BaRh2Zn (10-10) surface (space group No. 166), film 7.7 angstroms in thickness by hybrid DFT (HSE06) (remark: doubtful: it includes the strain energy of another functional's geometry) -> surface energy per unit area 1.1 J/m2
Ba4AuAg2 (010) surface (space group No. 12), film 12.0 angstroms in thickness by DFT-PBEsol -> surface energy per unit area 0.5 J/m2
Ti3MoCu2 (space group P4/mmm), (101) surface, 11.8 Å film by r2SCAN+SOC -> surface energy per unit area 2.4 J/m2
RhPtPd4 (001) surface (space group No. 12), film 4.2 angstroms in thickness by HSE12 (remark: doubtful: it includes the strain energy of another functional's geometry) -> surface energy per unit area 1.6 J/m2